gaseous BMe3(SMe2), name: (dimethyl sulfide)trimethylboron / G0W0@ωB97X-D3(BJ)//ωB97X-D3(BJ) (remark: not checked against measurements) / binding energy of occupied level 13 (counted from the highest, with levels of like energy grouped): 20.5 eV / binding energy of occupied level 14 (counted from the highest, with levels of like energy grouped): 21.1 eV / binding energy of occupied level 15 (counted from the highest, with levels of like energy grouped): 22.4 eV / binding energy of occupied level 16 (counted from the highest, with levels of like energy grouped): 23.6 eV / binding energy of occupied level 17 (counted from the highest, with levels of like energy grouped): 26.0 eV
gaseous PdCp(NH2), name: amido(cyclopentadienyl)palladium / G0W0@ωB97X-D3(BJ)//ωB97X-D3(BJ) (remark: not checked against measurements) / binding energy of occupied level 13 (counted from the highest, with levels of like energy grouped): 15.3 eV / binding energy of occupied level 14 (counted from the highest, with levels of like energy grouped): 17.6 eV / binding energy of occupied level 15 (counted from the highest, with levels of like energy grouped): 18.1 eV / binding energy of occupied level 16 (counted from the highest, with levels of like energy grouped): 22.4 eV / binding energy of occupied level 17 (counted from the highest, with levels of like energy grouped): 22.9 eV / binding energy of occupied level 18 (counted from the highest, with levels of like energy grouped): 25.1 eV
gaseous GaMe(iPr), name: isopropyl(methyl)gallium / G0W0@ωB97X-D3(BJ)//ωB97X-D3(BJ) (remark: not checked against measurements) / binding energy of occupied level 13 (counted from the highest, with levels of like energy grouped): 22.3 eV / binding energy of occupied level 14 (counted from the highest, with levels of like energy grouped): 24.8 eV / binding energy of occupied level 15 (counted from the highest, with levels of like energy grouped): 25.2 eV / binding energy of occupied level 16 (counted from the highest, with levels of like energy grouped): 25.5 eV
gaseous Rh(OMe)2, name: dimethoxorhodium / G0W0@ωB97X-D3(BJ)//ωB97X-D3(BJ) (remark: not checked against measurements) / binding energy of occupied level 13 (counted from the highest, with levels of like energy grouped): 15.6 eV / binding energy of occupied level 14 (counted from the highest, with levels of like energy grouped): 16.3 eV / binding energy of occupied level 15 (counted from the highest, with levels of like energy grouped): 16.5 eV / binding energy of occupied level 16 (counted from the highest, with levels of like energy grouped): 16.8 eV / binding energy of occupied level 17 (counted from the highest, with levels of like energy grouped): 22.3 eV / binding energy of occupied level 18 (counted from the highest, with levels of like energy grouped): 30.9 eV
gaseous IrCp(PH3), name: (cyclopentadienyl)(phosphine)iridium / G0W0@ωB97X-D3(BJ)//ωB97X-D3(BJ) (remark: not checked against measurements) / binding energy of occupied level 13 (counted from the highest, with levels of like energy grouped): 12.1 eV / binding energy of occupied level 14 (counted from the highest, with levels of like energy grouped): 13.1 eV / binding energy of occupied level 15 (counted from the highest, with levels of like energy grouped): 13.9 eV / binding energy of occupied level 16 (counted from the highest, with levels of like energy grouped): 13.9 eV / binding energy of occupied level 17 (counted from the highest, with levels of like energy grouped): 14.0 eV / binding energy of occupied level 18 (counted from the highest, with levels of like energy grouped): 14.1 eV
gaseous Hf(NMe2)2(OEt), name: bis(dimethylamido)(ethoxo)hafnium / G0W0@ωB97X-D3(BJ)//ωB97X-D3(BJ) (remark: not checked against measurements) / binding energy of occupied level 13 (counted from the highest, with levels of like energy grouped): 15.3 eV / binding energy of occupied level 14 (counted from the highest, with levels of like energy grouped): 15.3 eV / binding energy of occupied level 15 (counted from the highest, with levels of like energy grouped): 15.6 eV / binding energy of occupied level 16 (counted from the highest, with levels of like energy grouped): 15.9 eV / binding energy of occupied level 17 (counted from the highest, with levels of like energy grouped): 16.0 eV / binding energy of occupied level 18 (counted from the highest, with levels of like energy grouped): 19.7 eV
gaseous Cu(acac)(N2), name: (acetylacetonato)(dinitrogen)copper / G0W0@ωB97X-D3(BJ)//ωB97X-D3(BJ) (remark: not checked against measurements) / binding energy of occupied level 13 (counted from the highest, with levels of like energy grouped): 14.2 eV / binding energy of occupied level 14 (counted from the highest, with levels of like energy grouped): 14.8 eV / binding energy of occupied level 15 (counted from the highest, with levels of like energy grouped): 15.8 eV / binding energy of occupied level 16 (counted from the highest, with levels of like energy grouped): 16.0 eV / binding energy of occupied level 17 (counted from the highest, with levels of like energy grouped): 16.7 eV / binding energy of occupied level 18 (counted from the highest, with levels of like energy grouped): 17.2 eV
gaseous ZrCl3(NSi2H6), name: trichloro(disilylamido)zirconium / G0W0@ωB97X-D3(BJ)//ωB97X-D3(BJ) (remark: not checked against measurements) / binding energy of occupied level 13 (counted from the highest, with levels of like energy grouped): 24.4 eV / binding energy of occupied level 14 (counted from the highest, with levels of like energy grouped): 25.7 eV / binding energy of occupied level 15 (counted from the highest, with levels of like energy grouped): 38.4 eV
gaseous GaCl(NEtMe), name: chloro(ethylmethylamido)gallium / G0W0@ωB97X-D3(BJ)//ωB97X-D3(BJ) (remark: not checked against measurements) / binding energy of occupied level 13 (counted from the highest, with levels of like energy grouped): 15.8 eV / binding energy of occupied level 14 (counted from the highest, with levels of like energy grouped): 16.2 eV / binding energy of occupied level 15 (counted from the highest, with levels of like energy grouped): 19.8 eV / binding energy of occupied level 16 (counted from the highest, with levels of like energy grouped): 21.6 eV / binding energy of occupied level 17 (counted from the highest, with levels of like energy grouped): 24.2 eV / binding energy of occupied level 18 (counted from the highest, with levels of like energy grouped): 24.2 eV
gaseous PdOF, name: fluorooxopalladium / G0W0@ωB97X-D3(BJ)//ωB97X-D3(BJ) (remark: not checked against measurements) / binding energy of occupied level 13 (counted from the highest, with levels of like energy grouped): 31.5 eV / binding energy of occupied level 14 (counted from the highest, with levels of like energy grouped): 34.2 eV
gaseous Nb(NtBu)F2, name: (tert-butylimido)difluoroniobium / G0W0@ωB97X-D3(BJ)//ωB97X-D3(BJ) (remark: not checked against measurements) / binding energy of occupied level 13 (counted from the highest, with levels of like energy grouped): 15.6 eV / binding energy of occupied level 14 (counted from the highest, with levels of like energy grouped): 15.7 eV / binding energy of occupied level 15 (counted from the highest, with levels of like energy grouped): 15.7 eV / binding energy of occupied level 16 (counted from the highest, with levels of like energy grouped): 17.9 eV / binding energy of occupied level 17 (counted from the highest, with levels of like energy grouped): 22.5 eV / binding energy of occupied level 18 (counted from the highest, with levels of like energy grouped): 23.0 eV
gaseous AlH(CF3), name: hydrido(trifluoromethyl)aluminium / G0W0@ωB97X-D3(BJ)//ωB97X-D3(BJ) (remark: not checked against measurements) / binding energy of occupied level 13 (counted from the highest, with levels of like energy grouped): 40.0 eV
gaseous TaF5(C2H4), name: (ethylene)pentafluorotantalum / G0W0@ωB97X-D3(BJ)//ωB97X-D3(BJ) (remark: not checked against measurements) / binding energy of occupied level 13 (counted from the highest, with levels of like energy grouped): 26.1 eV / binding energy of occupied level 14 (counted from the highest, with levels of like energy grouped): 36.0 eV / binding energy of occupied level 15 (counted from the highest, with levels of like energy grouped): 36.9 eV
gaseous GeCl(NH2)2, name: diamidochlorogermanium / G0W0@ωB97X-D3(BJ)//ωB97X-D3(BJ) (remark: not checked against measurements) / binding energy of occupied level 13 (counted from the highest, with levels of like energy grouped): 17.1 eV / binding energy of occupied level 14 (counted from the highest, with levels of like energy grouped): 17.5 eV / binding energy of occupied level 15 (counted from the highest, with levels of like energy grouped): 17.9 eV / binding energy of occupied level 16 (counted from the highest, with levels of like energy grouped): 24.5 eV / binding energy of occupied level 17 (counted from the highest, with levels of like energy grouped): 26.6 eV / binding energy of occupied level 18 (counted from the highest, with levels of like energy grouped): 27.2 eV
gaseous Mo(NMe2)3, name: tris(dimethylamido)molybdenum / G0W0@ωB97X-D3(BJ)//ωB97X-D3(BJ) (remark: not checked against measurements) / binding energy of occupied level 13 (counted from the highest, with levels of like energy grouped): 15.4 eV / binding energy of occupied level 14 (counted from the highest, with levels of like energy grouped): 15.7 eV / binding energy of occupied level 15 (counted from the highest, with levels of like energy grouped): 19.6 eV / binding energy of occupied level 16 (counted from the highest, with levels of like energy grouped): 22.5 eV / binding energy of occupied level 17 (counted from the highest, with levels of like energy grouped): 26.8 eV
gaseous InH(NEt2), name: (diethylamido)hydridoindium / G0W0@ωB97X-D3(BJ)//ωB97X-D3(BJ) (remark: not checked against measurements) / binding energy of occupied level 13 (counted from the highest, with levels of like energy grouped): 15.8 eV / binding energy of occupied level 14 (counted from the highest, with levels of like energy grouped): 18.8 eV / binding energy of occupied level 15 (counted from the highest, with levels of like energy grouped): 20.4 eV / binding energy of occupied level 16 (counted from the highest, with levels of like energy grouped): 22.6 eV / binding energy of occupied level 17 (counted from the highest, with levels of like energy grouped): 24.1 eV / binding energy of occupied level 18 (counted from the highest, with levels of like energy grouped): 24.2 eV
gaseous ZrCl3(NC4H8), name: trichloro(pyrrolidino)zirconium / G0W0@ωB97X-D3(BJ)//ωB97X-D3(BJ) (remark: not checked against measurements) / binding energy of occupied level 13 (counted from the highest, with levels of like energy grouped): 14.7 eV / binding energy of occupied level 14 (counted from the highest, with levels of like energy grouped): 15.6 eV / binding energy of occupied level 15 (counted from the highest, with levels of like energy grouped): 16.6 eV / binding energy of occupied level 16 (counted from the highest, with levels of like energy grouped): 17.3 eV / binding energy of occupied level 17 (counted from the highest, with levels of like energy grouped): 19.8 eV / binding energy of occupied level 18 (counted from the highest, with levels of like energy grouped): 24.1 eV
gaseous GeMe3(dmae), name: (2-dimethylaminoethoxy)trimethylgermane / G0W0@ωB97X-D3(BJ)//ωB97X-D3(BJ) / binding energy of occupied level 13 (counted from the highest, with levels of like energy grouped): 15.5 eV / binding energy of occupied level 14 (counted from the highest, with levels of like energy grouped): 16.2 eV / binding energy of occupied level 15 (counted from the highest, with levels of like energy grouped): 16.9 eV / binding energy of occupied level 16 (counted from the highest, with levels of like energy grouped): 19.2 eV
gaseous RuBr2, name: ruthenium dibromide / G0W0@ωB97X-D3(BJ)//ωB97X-D3(BJ) (remark: not checked against measurements) / binding energy of occupied level 13 (counted from the highest, with levels of like energy grouped): 23.8 eV
gaseous Fe(C2Me2)(CO)4, name: (2-butyne)tetracarbonyliron / G0W0@ωB97X-D3(BJ)//ωB97X-D3(BJ) (remark: not checked against measurements) / binding energy of occupied level 13 (counted from the highest, with levels of like energy grouped): 15.4 eV / binding energy of occupied level 14 (counted from the highest, with levels of like energy grouped): 16.0 eV / binding energy of occupied level 15 (counted from the highest, with levels of like energy grouped): 16.1 eV / binding energy of occupied level 16 (counted from the highest, with levels of like energy grouped): 16.4 eV / binding energy of occupied level 17 (counted from the highest, with levels of like energy grouped): 16.7 eV / binding energy of occupied level 18 (counted from the highest, with levels of like energy grouped): 18.6 eV
gaseous MoCl4(OiPr), name: tetrachloro(isopropoxo)molybdenum / G0W0@ωB97X-D3(BJ)//ωB97X-D3(BJ) (remark: not checked against measurements) / binding energy of occupied level 13 (counted from the highest, with levels of like energy grouped): 13.3 eV / binding energy of occupied level 14 (counted from the highest, with levels of like energy grouped): 13.7 eV / binding energy of occupied level 15 (counted from the highest, with levels of like energy grouped): 13.8 eV / binding energy of occupied level 16 (counted from the highest, with levels of like energy grouped): 13.9 eV / binding energy of occupied level 17 (counted from the highest, with levels of like energy grouped): 14.3 eV / binding energy of occupied level 18 (counted from the highest, with levels of like energy grouped): 14.4 eV
gaseous SiBr2I, name: dibromoiodosilyl radical / G0W0@ωB97X-D3(BJ)//ωB97X-D3(BJ) (remark: not checked against measurements) / binding energy of occupied level 13 (counted from the highest, with levels of like energy grouped): 21.8 eV / binding energy of occupied level 14 (counted from the highest, with levels of like energy grouped): 24.5 eV / binding energy of occupied level 15 (counted from the highest, with levels of like energy grouped): 25.0 eV
gaseous WF3(NH2), name: amidotrifluorotungsten / G0W0@ωB97X-D3(BJ)//ωB97X-D3(BJ) (remark: not checked against measurements) / binding energy of occupied level 13 (counted from the highest, with levels of like energy grouped): 36.1 eV / binding energy of occupied level 14 (counted from the highest, with levels of like energy grouped): 37.2 eV
gaseous Rh(CO)(PF3), name: carbonyl(trifluorophosphine)rhodium / G0W0@ωB97X-D3(BJ)//ωB97X-D3(BJ) (remark: not checked against measurements) / binding energy of occupied level 13 (counted from the highest, with levels of like energy grouped): 16.0 eV / binding energy of occupied level 14 (counted from the highest, with levels of like energy grouped): 17.2 eV / binding energy of occupied level 15 (counted from the highest, with levels of like energy grouped): 18.4 eV / binding energy of occupied level 16 (counted from the highest, with levels of like energy grouped): 19.0 eV / binding energy of occupied level 17 (counted from the highest, with levels of like energy grouped): 19.1 eV / binding energy of occupied level 18 (counted from the highest, with levels of like energy grouped): 22.3 eV
gaseous SOF, name: fluorooxosulfur / G0W0@ωB97X-D3(BJ)//ωB97X-D3(BJ) (remark: not checked against measurements) / binding energy of occupied level 13 (counted from the highest, with levels of like energy grouped): 23.1 eV / binding energy of occupied level 14 (counted from the highest, with levels of like energy grouped): 33.1 eV / binding energy of occupied level 15 (counted from the highest, with levels of like energy grouped): 33.7 eV / binding energy of occupied level 16 (counted from the highest, with levels of like energy grouped): 38.6 eV
gaseous MoCl3(OMe), name: trichloro(methoxo)molybdenum / G0W0@ωB97X-D3(BJ)//ωB97X-D3(BJ) (remark: not checked against measurements) / binding energy of occupied level 13 (counted from the highest, with levels of like energy grouped): 13.6 eV / binding energy of occupied level 14 (counted from the highest, with levels of like energy grouped): 13.6 eV / binding energy of occupied level 15 (counted from the highest, with levels of like energy grouped): 13.6 eV / binding energy of occupied level 16 (counted from the highest, with levels of like energy grouped): 16.4 eV / binding energy of occupied level 17 (counted from the highest, with levels of like energy grouped): 16.5 eV / binding energy of occupied level 18 (counted from the highest, with levels of like energy grouped): 16.9 eV
gaseous Ge(allyl)2, name: bis(allyl)germanium / G0W0@ωB97X-D3(BJ)//ωB97X-D3(BJ) / binding energy of occupied level 13 (counted from the highest, with levels of like energy grouped): 18.3 eV / binding energy of occupied level 14 (counted from the highest, with levels of like energy grouped): 18.8 eV
gaseous As(NMe2)2, name: bis(dimethylamido)arsenic / G0W0@ωB97X-D3(BJ)//ωB97X-D3(BJ) (remark: not checked against measurements) / binding energy of occupied level 13 (counted from the highest, with levels of like energy grouped): 15.2 eV / binding energy of occupied level 14 (counted from the highest, with levels of like energy grouped): 15.5 eV / binding energy of occupied level 15 (counted from the highest, with levels of like energy grouped): 15.9 eV / binding energy of occupied level 16 (counted from the highest, with levels of like energy grouped): 17.9 eV / binding energy of occupied level 17 (counted from the highest, with levels of like energy grouped): 20.1 eV / binding energy of occupied level 18 (counted from the highest, with levels of like energy grouped): 21.2 eV
gaseous AcOtBu, name: tert-butyl acetate / G0W0@ωB97X-D3(BJ)//ωB97X-D3(BJ) / binding energy of occupied level 13 (counted from the highest, with levels of like energy grouped): 16.2 eV / binding energy of occupied level 14 (counted from the highest, with levels of like energy grouped): 16.2 eV / binding energy of occupied level 15 (counted from the highest, with levels of like energy grouped): 16.7 eV / binding energy of occupied level 16 (counted from the highest, with levels of like energy grouped): 17.6 eV
gaseous LaCp3, name: tris(cyclopentadienyl)lanthanum / G0W0@ωB97X-D3(BJ)//ωB97X-D3(BJ) (remark: not checked against measurements) / binding energy of occupied level 13 (counted from the highest, with levels of like energy grouped): 26.5 eV / binding energy of occupied level 14 (counted from the highest, with levels of like energy grouped): 27.0 eV
gaseous ZrCp2, name: bis(cyclopentadienyl)zirconium / G0W0@ωB97X-D3(BJ)//ωB97X-D3(BJ) (remark: not checked against measurements) / binding energy of occupied level 13 (counted from the highest, with levels of like energy grouped): 26.5 eV / binding energy of occupied level 14 (counted from the highest, with levels of like energy grouped): 33.4 eV / binding energy of occupied level 15 (counted from the highest, with levels of like energy grouped): 34.6 eV / binding energy of occupied level 16 (counted from the highest, with levels of like energy grouped): 35.2 eV
gaseous SiMe2(OMe), name: methoxodimethylsilicon / G0W0@ωB97X-D3(BJ)//ωB97X-D3(BJ) (remark: not checked against measurements) / binding energy of occupied level 13 (counted from the highest, with levels of like energy grouped): 22.2 eV / binding energy of occupied level 14 (counted from the highest, with levels of like energy grouped): 22.3 eV / binding energy of occupied level 15 (counted from the highest, with levels of like energy grouped): 22.9 eV / binding energy of occupied level 16 (counted from the highest, with levels of like energy grouped): 31.0 eV